## substrate-free 1L 2H-WSe2 containing an intralayer Pt interstitial
r²SCAN+rVV10 results
remark: the same atoms are lower as another defect; such values missed their lab check
transition level above valence band (+1/0): 0.02 eV
transition level below conduction band (+1/0): 1.68 eV
transition level relative to the vacuum level (+1/0): -5.32 eV
transition level above valence band (0/-1): 1.57 eV
transition level below conduction band (0/-1): 0.13 eV
transition level relative to the vacuum level (0/-1): -3.77 eV

## interstitial O in amorphous In-Ga-Zn oxide (In:Ga:Zn = 1:3:2), at a site where it rests at charge 0 as a peroxide ion, with O bonded to Zn at 2.06 Å, In at 2.16 Å, Zn at 2.17 Å, and O bonded to Zn at 1.94 Å, Zn at 1.99 Å
HSE06 (relaxed in HSE06) results
remark: a learned potential made the glass; not checked against measurements, and a related check on crystals missed; one site in one model
transition level below conduction band (0/-1): 1.17 eV
transition level below conduction band (-1/-2): 1.46 eV
transition level above valence band (0/-2): 1.52 eV
transition level above valence band (0/-1): 1.66 eV
transition level above valence band (-1/-2): 1.38 eV

## Ti-site-substituted SrTiO3 in the perovskite structure (6 Sn per 8 f.u.), single SQS, relaxed to zero stress
HSE06 on r²SCAN+rVV10 geometries results
remark: not checked against measurements
energy relative to 0.25 perovskite SrTiO3 + 0.75 perovskite SrSnO3: 29.4 meV per formula unit

## a-Si3N4 with 4.3 NH2/nm² and 4.3 NH/nm², HfCl4 adsorbed on a full inhibitor layer of acetic acid (bound by AcOH + NH2* → C2H3O2* + NH3; 4.3 per nm²), less one molecule per cell,, 1.16 nm² of surface per supercell
rev-vdW-DF2//r²SCAN+rVV10 results
remark: not checked against measurements; one patch of a glass that a learned potential made; the slab has a lower form
molecular adsorption energy (negative if bound): -1.77 eV

## hexagonal gallium nitride, vacancy-Sc pair (VGa–ScGa), μ_tot(q = 0) = 3 μB, μ_tot(q = -1) = 2 μB
HISS results
remark: the spin is unsure; this method missed its lab check
transition level above valence band (0/-1): 1.75 eV
transition level below conduction band (0/-1): 2.31 eV

## zinc-blende Ge0.5Si0.5, Sb atom occupying a Si lattice site (SbSi), ordered structure, +1 charge state, defect concentration 1×10²⁰ cm⁻³, electron-phonon scattering neglected
r²SCAN + T-matrix and Boltzmann transport results
remark: this method missed its lab check on dopants that give free carriers; the real, disordered material conducts heat much less well
mean phonon-defect scattering rate from the force-constant change alone (0.5 THz): 0.00081 ns⁻¹
mean phonon-defect scattering rate from the force-constant change alone (1 THz): 0.016 ns⁻¹
mean phonon-defect scattering rate from the force-constant change alone (1.5 THz): 0.12 ns⁻¹
mean phonon-defect scattering rate from the force-constant change alone (2 THz): 0.81 ns⁻¹
mean phonon-defect scattering rate from the force-constant change alone (3 THz): 24 ns⁻¹
mean phonon-defect scattering rate from the force-constant change alone (4 THz): 13 ns⁻¹

## hydroxylated α-Al2O3(0001) at 15.3 bridging OH per 100 Å², after replacing 10.2 OH per 100 Å² by Br, reaction OH(surface) + 1/2 Br2(g) → Br(surface) + 1/2 O2(g) + 1/2 H2(g), periodic surface cell, 1.37 nm² in area
HSE06//r²SCAN+rVV10 results
remark: not checked against measurements; a rebuilt layer, which a real surface needn't reach
mean reaction energy (from zero up to this coverage): 2.51 eV

## 3L MoS2 (AbA/BcB/CbC), stacking sequence read from the bottom up, capital letters denote anions
optB86b-vdW results
remark: not checked against measurements
lattice constant (fixed at the lone layer's): 3.161 Å
interlayer binding energy (per interface): 25.24 meV/Å²
electrostatic potential step (vacuum above minus below): -59.2 mV
out-of-plane 2D polarization (positive upward): -0.524 pC/m

## formation of Rh(NH2)2Cl(CO)2 from RhCl(CO)2 and N2H4 by gas-phase oxidative addition
PW6B95-D3(BJ)//ωB97X-D3(BJ) results
remark: the same calculation in ωB97M-V missed its lab check on activation energies; spin-contaminated
activation enthalpy at 298 K (from separated reactants, singlet path): 57.7 kJ/mol

## hafnium diboride (HfB2) in P6/mmm, vacancy-assisted Ru migration, substituting for Hf, as a complex with a vacant Hf site
optB86b-vdW on r²SCAN geometries results
remark: not checked against measurements; a lower path may be missing; activation energies built on it missed their lab check
migration barrier (within the (001) plane): 5.44 eV
top of the highest hop in which the guest moves (above the lowest guest-vacancy pair): 4.06 eV

## amorphous InGaO_x (In/Ga = 1/2), O atom (bonded to 2 In and 1 Ga; 3.52 Å from the defect) at an O vacancy (charge 0; the missing O was bonded to 2 In and 1 Ga; nearest metals Ga at 1.6 Å, In at 1.9 Å, In at 2.4 Å, Ga at 3.0 Å and Ga at 3.4 Å)
HSE06 on r²SCAN geometries results
remark: such values missed their lab check; a learned potential made the glass
quadrupole coupling C_Q of ¹⁷O: 5.16 MHz

## m-HfO2(001), clean surface, etch step PF3(g) → F (on 2 Hf) + PF2 (on 1 Hf and 1 O) (PF3 breaking its P-F bond), periodic surface cell, 1.06 nm² in area
r²SCAN+rVV10 results
remark: the surface is metastable, as it has a lower form
Bader charge of the reacting Hf atom at the transition state: 2.71 e
Bader charge of the reacting O atom at the transition state: -1.32 e
Bader charge of the reacting P atom at the transition state: 2.28 e
Bader charge of the reacting F atom at the transition state: -0.80 e

## gaseous TaF4(NHMe)⁺, doublet, cation of: tetrafluoro(methylamido)tantalum
ωB97X-D3(BJ) results
Hirshfeld charge on the Ta atom: 1.15 e
Hirshfeld charge on each F atom: -0.14 e
Hirshfeld charge on the methylamido ligand: 0.41 e
Hirshfeld spin population on the Ta atom: 0.03
Hirshfeld spin population on each F atom: 0.00
Hirshfeld spin population on the methylamido ligand: 0.94

## amorphous SiN:H containing 20 at.% hydrogen (modeled as Si44N62H26), reaction Si-H + H2S → Si-SH + H2 of one molecule with one Si-H bond, one 1.48 Å bond chosen for a low-energy saddle point, first coordination shell 1 H + 3 N around the attacked Si and 1 Si around the leaving H
r²SCAN on r²SCAN+rVV10 geometries results
remark: barely checked against measurements; the glass is a bond-switching model; other bonds change too; probably about 0.2 eV too low, to judge by coupled cluster on molecules
transition-state energy (relative to the free gas and the empty glass): 1.43 eV
activation barrier (from the molecule's lowest state beside the bond): 1.90 eV

## wurtzite GaN with Zn on 4.17% of the cation sites and Nb on 2.08% of the cation sites, stress-free, one quasi-random Ga45Zn2NbN48 cell
hybrid DFT (HSE06) results
remark: not checked against measurements
static permittivity perpendicular to c (at fixed strain): 9.66
static permittivity along c (at fixed strain): 10.90

## the aqueous cleavage of the In-P bond of In(OH)2(H2O)-PH2 (a cluster model of InP) by water, 4 further explicit waters, in pure water, hydrolysis
r²SCAN-D4/SMD//B3LYP-D4 results
remark: this method missed its lab check; no saddle was found, so a constrained structure stands in for it; includes the metal's uptake of water; the metal may hold too few waters
Gibbs energy of the second transition state relative to the separated reactants (In-P breaks, 25 °C): 105.2 kJ/mol